Calculated properties

Task: estimate the r2SCAN+U+rVV10 result for MgFe2Cl8 in C2/m, monoclinic.
Answer: average Bader volume of Mg 5.5 Å3, average Bader volume of Fe 11.2 Å3 and average Bader volume of Cl 31.6 Å3